Computed values

triclinic TaCu₅O₆ (P1̄) | r²SCAN+U | calculated direct gap Eg^dir: 1.41 eV
orthorhombic CrLi₃F₆ (Pna2₁) | HSE06 | calculated E_gap: 6.1 eV